Crystal, Symmetry, Case, Functional, Remark, Result
cubic NiP2, -, hole carriers, r2SCAN with spin–orbit coupling, "The undoped crystal's own electrons and holes change the coefficient by 10 μV/K or more up to 10²⁰ per cm³ at 300 K, up to 10²⁰ at 600 K and up to 10²¹ at 900 K, and the second set's often at heavier doping and lower temperature too. Those values hang on the overlap, and on giving electrons and holes the same relaxation time. r2SCAN can close a real gap. HSE06 gives these bands no gap", Seebeck coefficient at 300 K (doping 1e+18 per cm³) 86 μV/K; Seebeck coefficient at 300 K (doping 1e+19 per cm³) 88 μV/K; Seebeck coefficient at 300 K (doping 1e+20 per cm³) 98 μV/K; Seebeck coefficient at 300 K (doping 1e+21 per cm³) 54 μV/K
ThGeO4, "I4_1/a, #88", hole carriers, HSE06 with spin–orbit coupling, -, Seebeck coefficient at 300 K (doping 1e+18 per cm³) 737 μV/K; Seebeck coefficient at 300 K (doping 1e+19 per cm³) 539 μV/K; Seebeck coefficient at 300 K (doping 1e+20 per cm³) 344 μV/K; Seebeck coefficient at 300 K (doping 1e+21 per cm³) 164 μV/K
Ga2TiO5, "P2_1, #4", conduction electrons, HSE06 with spin–orbit coupling, -, Seebeck coefficient at 300 K (doping 1e+18 per cm³) -599 μV/K; Seebeck coefficient at 300 K (doping 1e+19 per cm³) -401 μV/K; Seebeck coefficient at 300 K (doping 1e+20 per cm³) -211 μV/K; Seebeck coefficient at 300 K (doping 1e+21 per cm³) -62 μV/K
ordered Mg0.2Hg0.8Te, "I-4m2, #119", conduction electrons, r2SCAN with spin–orbit coupling, "The undoped crystal's own electrons and holes change the coefficient by 10 μV/K or more up to 10¹⁸ per cm³ at 300 K, up to 10¹⁸ at 600 K and up to 10¹⁹ at 900 K, and the second set's often at heavier doping and lower temperature too. Those values hang on the gap, and on giving electrons and holes the same relaxation time. r2SCAN usually makes a gap too narrow. HSE06 gives these bands a gap of 0.22 eV", Seebeck coefficient at 300 K (doping 1e+18 per cm³) -84 μV/K; Seebeck coefficient at 300 K (doping 1e+19 per cm³) -43 μV/K
CaAu2F12, "P-4m2, #115", conduction electrons, r2SCAN with spin–orbit coupling, -, Seebeck coefficient at 300 K (doping 1e+18 per cm³) -585 μV/K; Seebeck coefficient at 300 K (doping 1e+19 per cm³) -389 μV/K; Seebeck coefficient at 300 K (doping 1e+20 per cm³) -209 μV/K; Seebeck coefficient at 300 K (doping 1e+21 per cm³) -86 μV/K
protoenstatite (MgSiO3), -, hole carriers, HSE06 with spin–orbit coupling, -, Seebeck coefficient at 300 K (doping 1e+18 per cm³) 692 μV/K; Seebeck coefficient at 300 K (doping 1e+19 per cm³) 493 μV/K; Seebeck coefficient at 300 K (doping 1e+20 per cm³) 298 μV/K; Seebeck coefficient at 300 K (doping 1e+21 per cm³) 118 μV/K
Cd3(BO3)2, Pnnm, electrons, r2SCAN with spin–orbit coupling, -, Seebeck coefficient at 300 K (doping 1e+18 per cm³) -368 μV/K; Seebeck coefficient at 300 K (doping 1e+19 per cm³) -181 μV/K; Seebeck coefficient at 300 K (doping 1e+20 per cm³) -53 μV/K
La4O4Se2S, Amm2, electrons, HSE06 with spin–orbit coupling, -, Seebeck coefficient at 300 K (doping 1e+18 per cm³) -468 μV/K; Seebeck coefficient at 300 K (doping 1e+19 per cm³) -275 μV/K; Seebeck coefficient at 300 K (doping 1e+20 per cm³) -121 μV/K; Seebeck coefficient at 300 K (doping 1e+21 per cm³) -37 μV/K
inverse perovskite Rb3AuO, -, hole carriers, r2SCAN with spin–orbit coupling, "The undoped crystal's own electrons and holes change the coefficient by 10 μV/K or more up to 10¹⁹ per cm³ at 300 K, up to 10²⁰ at 600 K and up to 10²¹ at 900 K, and the second set's often at heavier doping and lower temperature too. Those values, of which some even have their sign reversed, hang on the gap, and on giving electrons and holes the same relaxation time. r2SCAN usually makes a gap too narrow. HSE06 gives these bands a gap of 0.94 eV", Seebeck coefficient at 300 K (doping 1e+18 per cm³) -88 μV/K; Seebeck coefficient at 300 K (doping 1e+19 per cm³) 436 μV/K; Seebeck coefficient at 300 K (doping 1e+20 per cm³) 345 μV/K; Seebeck coefficient at 300 K (doping 1e+21 per cm³) 167 μV/K
Y6MoO12, "R-3, #148", hole carriers, r2SCAN with spin–orbit coupling, -, Seebeck coefficient at 300 K (doping 1e+18 per cm³) 768 μV/K; Seebeck coefficient at 300 K (doping 1e+19 per cm³) 569 μV/K; Seebeck coefficient at 300 K (doping 1e+20 per cm³) 372 μV/K; Seebeck coefficient at 300 K (doping 1e+21 per cm³) 178 μV/K
CuGaSeS, Cc, electrons, r2SCAN with spin–orbit coupling, -, Seebeck coefficient at 300 K (doping 1e+18 per cm³) -239 μV/K; Seebeck coefficient at 300 K (doping 1e+19 per cm³) -86 μV/K; Seebeck coefficient at 300 K (doping 1e+20 per cm³) -25 μV/K
Rb2Pt(CN)4, Imma, electrons, HSE06 with spin–orbit coupling, -, Seebeck coefficient at 300 K (doping 1e+18 per cm³) -479 μV/K; Seebeck coefficient at 300 K (doping 1e+19 per cm³) -285 μV/K; Seebeck coefficient at 300 K (doping 1e+20 per cm³) -126 μV/K; Seebeck coefficient at 300 K (doping 1e+21 per cm³) -30 μV/K
Ga2O3, "Pbcn, #60", conduction electrons, HSE06 with spin–orbit coupling, -, Seebeck coefficient at 300 K (doping 1e+18 per cm³) -315 μV/K; Seebeck coefficient at 300 K (doping 1e+19 per cm³) -137 μV/K; Seebeck coefficient at 300 K (doping 1e+20 per cm³) -36 μV/K
Al2GeO, I-42d, electrons, r2SCAN with spin–orbit coupling, "The undoped crystal's own electrons and holes change the coefficient by 10 μV/K or more up to 10²⁰ per cm³ at 300 K, up to 10²⁰ at 600 K and up to 10²⁰ at 900 K, and the second set's often at heavier doping and lower temperature too. Those values, of which some even have their sign reversed, hang on the overlap, and on giving electrons and holes the same relaxation time. r2SCAN can close a real gap. HSE06 gives these bands no gap", Seebeck coefficient at 300 K (doping 1e+18 per cm³) 10 μV/K; Seebeck coefficient at 300 K (doping 1e+19 per cm³) 10 μV/K; Seebeck coefficient at 300 K (doping 1e+20 per cm³) 6 μV/K; Seebeck coefficient at 300 K (doping 1e+21 per cm³) -15 μV/K
Sr4Ta2O9, "P6_3/m, #176", conduction electrons, r2SCAN with spin–orbit coupling, -, Seebeck coefficient at 300 K (doping 1e+18 per cm³) -509 μV/K; Seebeck coefficient at 300 K (doping 1e+19 per cm³) -313 μV/K; Seebeck coefficient at 300 K (doping 1e+20 per cm³) -140 μV/K; Seebeck coefficient at 300 K (doping 1e+21 per cm³) -48 μV/K
MgCrO4, "Cmcm, #63", conduction electrons, r2SCAN with spin–orbit coupling, -, Seebeck coefficient at 300 K (doping 1e+18 per cm³) -657 μV/K; Seebeck coefficient at 300 K (doping 1e+19 per cm³) -459 μV/K; Seebeck coefficient at 300 K (doping 1e+20 per cm³) -268 μV/K; Seebeck coefficient at 300 K (doping 1e+21 per cm³) -121 μV/K
rock-salt ScN, Fm-3m, holes, r2SCAN with spin–orbit coupling, "The undoped crystal's own electrons and holes change the coefficient by 10 μV/K or more up to 10¹⁹ per cm³ at 600 K and up to 10²⁰ at 900 K, and the second set's often at heavier doping and lower temperature too. Those values, of which some even have their sign reversed, hang on the gap, and on giving electrons and holes the same relaxation time. r2SCAN usually makes a gap too narrow. HSE06 gives these bands a gap of 0.91 eV", Seebeck coefficient at 300 K (doping 1e+18 per cm³) 484 μV/K; Seebeck coefficient at 300 K (doping 1e+19 per cm³) 294 μV/K; Seebeck coefficient at 300 K (doping 1e+20 per cm³) 124 μV/K; Seebeck coefficient at 300 K (doping 1e+21 per cm³) 33 μV/K
SbSe, "Imm2, #44", conduction electrons, r2SCAN with spin–orbit coupling, "The undoped crystal's own electrons and holes change the coefficient by 10 μV/K or more up to 10¹⁹ per cm³ at 300 K, up to 10²⁰ at 600 K and up to 10²⁰ at 900 K, and the second set's often at heavier doping and lower temperature too. Those values, of which some even have their sign reversed, hang on the overlap, and on giving electrons and holes the same relaxation time. r2SCAN can close a real gap. HSE06 gives these bands a gap of 0.02 eV", Seebeck coefficient at 300 K (doping 1e+18 per cm³) 33 μV/K; Seebeck coefficient at 300 K (doping 1e+19 per cm³) -1 μV/K; Seebeck coefficient at 300 K (doping 1e+20 per cm³) -102 μV/K; Seebeck coefficient at 300 K (doping 1e+21 per cm³) -31 μV/K
Mg2Ga2Se2S3, P-3m1, holes, r2SCAN with spin–orbit coupling, -, Seebeck coefficient at 300 K (doping 1e+18 per cm³) 618 μV/K; Seebeck coefficient at 300 K (doping 1e+19 per cm³) 422 μV/K; Seebeck coefficient at 300 K (doping 1e+20 per cm³) 242 μV/K; Seebeck coefficient at 300 K (doping 1e+21 per cm³) 68 μV/K
AuSbO3, "C2/m, #12", conduction electrons, HSE06 with spin–orbit coupling, -, Seebeck coefficient at 300 K (doping 1e+18 per cm³) -387 μV/K; Seebeck coefficient at 300 K (doping 1e+19 per cm³) -197 μV/K; Seebeck coefficient at 300 K (doping 1e+20 per cm³) -62 μV/K
In2SeS2, "P-3m1, #164", hole carriers, r2SCAN with spin–orbit coupling, "The undoped crystal's own electrons and holes change the coefficient by 10 μV/K or more up to 10¹⁸ per cm³ at 600 K and up to 10²⁰ at 900 K, and the second set's often at heavier doping and lower temperature too. Those values, of which some even have their sign reversed, hang on the gap, and on giving electrons and holes the same relaxation time. r2SCAN usually makes a gap too narrow. HSE06 gives these bands a gap of 1.02 eV", Seebeck coefficient at 300 K (doping 1e+18 per cm³) 683 μV/K; Seebeck coefficient at 300 K (doping 1e+19 per cm³) 485 μV/K; Seebeck coefficient at 300 K (doping 1e+20 per cm³) 288 μV/K; Seebeck coefficient at 300 K (doping 1e+21 per cm³) 108 μV/K
Y2Ti2O5Se2, I4/mmm, electrons, HSE06 with spin–orbit coupling, -, Seebeck coefficient at 300 K (doping 1e+18 per cm³) -558 μV/K; Seebeck coefficient at 300 K (doping 1e+19 per cm³) -360 μV/K; Seebeck coefficient at 300 K (doping 1e+20 per cm³) -169 μV/K; Seebeck coefficient at 300 K (doping 1e+21 per cm³) -29 μV/K
Li2PtO3, "C2/m, #12", conduction electrons, r2SCAN with spin–orbit coupling, -, Seebeck coefficient at 300 K (doping 1e+18 per cm³) -603 μV/K; Seebeck coefficient at 300 K (doping 1e+19 per cm³) -406 μV/K; Seebeck coefficient at 300 K (doping 1e+20 per cm³) -215 μV/K; Seebeck coefficient at 300 K (doping 1e+21 per cm³) -78 μV/K
Hg2CdTe2S, "Cmc2_1, #36", hole carriers, r2SCAN with spin–orbit coupling, "The undoped crystal's own electrons and holes change the coefficient by 10 μV/K or more up to 10¹⁸ per cm³ at 300 K, up to 10¹⁹ at 600 K and up to 10²⁰ at 900 K, and the second set's often at heavier doping and lower temperature too. Those values, of which some even have their sign reversed, hang on the gap, and on giving electrons and holes the same relaxation time. r2SCAN usually makes a gap too narrow. HSE06 gives these bands a gap of 0.47 eV", Seebeck coefficient at 300 K (doping 1e+18 per cm³) 112 μV/K; Seebeck coefficient at 300 K (doping 1e+19 per cm³) 266 μV/K; Seebeck coefficient at 300 K (doping 1e+20 per cm³) 128 μV/K; Seebeck coefficient at 300 K (doping 1e+21 per cm³) 35 μV/K
CuGa5S8, "P-42m, #111", hole carriers, r2SCAN with spin–orbit coupling, -, Seebeck coefficient at 300 K (doping 1e+18 per cm³) 686 μV/K; Seebeck coefficient at 300 K (doping 1e+19 per cm³) 488 μV/K; Seebeck coefficient at 300 K (doping 1e+20 per cm³) 293 μV/K; Seebeck coefficient at 300 K (doping 1e+21 per cm³) 111 μV/K
SmOBr, "P4/nmm, #129", hole carriers, DFT-HSE06, -, Seebeck coefficient at 300 K (doping 1e+18 per cm³) 668 μV/K; Seebeck coefficient at 300 K (doping 1e+19 per cm³) 471 μV/K; Seebeck coefficient at 300 K (doping 1e+20 per cm³) 280 μV/K; Seebeck coefficient at 300 K (doping 1e+21 per cm³) 111 μV/K
LiH4IO6·H2O, "P-1, #2", conduction electrons, r2SCAN with spin–orbit coupling, -, Seebeck coefficient at 300 K (doping 1e+18 per cm³) -466 μV/K; Seebeck coefficient at 300 K (doping 1e+19 per cm³) -272 μV/K; Seebeck coefficient at 300 K (doping 1e+20 per cm³) -106 μV/K; Seebeck coefficient at 300 K (doping 1e+21 per cm³) -21 μV/K
AgCd2AlTe4, "I-42m, #121", conduction electrons, r2SCAN with spin–orbit coupling, -, Seebeck coefficient at 300 K (doping 1e+18 per cm³) -224 μV/K; Seebeck coefficient at 300 K (doping 1e+19 per cm³) -78 μV/K; Seebeck coefficient at 300 K (doping 1e+20 per cm³) -23 μV/K
Sr3In(BO3)3, "R-3, #148", hole carriers, r2SCAN with spin–orbit coupling, "The holes are so heavy that they may hop rather than move in bands, which the calculation assumes", Seebeck coefficient at 300 K (doping 1e+18 per cm³) 817 μV/K; Seebeck coefficient at 300 K (doping 1e+19 per cm³) 619 μV/K; Seebeck coefficient at 300 K (doping 1e+20 per cm³) 420 μV/K; Seebeck coefficient at 300 K (doping 1e+21 per cm³) 218 μV/K
ZnBeTe2, "I-42d, #122", conduction electrons, r2SCAN with spin–orbit coupling, -, Seebeck coefficient at 300 K (doping 1e+18 per cm³) -456 μV/K; Seebeck coefficient at 300 K (doping 1e+19 per cm³) -262 μV/K; Seebeck coefficient at 300 K (doping 1e+20 per cm³) -106 μV/K; Seebeck coefficient at 300 K (doping 1e+21 per cm³) -57 μV/K
Zn(AsF6)F, "Imma, #74", conduction electrons, HSE06 with spin–orbit coupling, -, Seebeck coefficient at 300 K (doping 1e+18 per cm³) -444 μV/K; Seebeck coefficient at 300 K (doping 1e+19 per cm³) -250 μV/K; Seebeck coefficient at 300 K (doping 1e+20 per cm³) -91 μV/K; Seebeck coefficient at 300 K (doping 1e+21 per cm³) -22 μV/K
Ag2MgSnSe4, I-4, electrons, r2SCAN with spin–orbit coupling, "The undoped crystal's own electrons and holes change the coefficient by 10 μV/K or more up to 10¹⁸ per cm³ at 900 K, and the second set's often at heavier doping and lower temperature too. Those values hang on the gap, and on giving electrons and holes the same relaxation time. r2SCAN usually makes a gap too narrow. HSE06 gives these bands a gap of 1.27 eV", Seebeck coefficient at 300 K (doping 1e+18 per cm³) -232 μV/K; Seebeck coefficient at 300 K (doping 1e+19 per cm³) -84 μV/K; Seebeck coefficient at 300 K (doping 1e+20 per cm³) -25 μV/K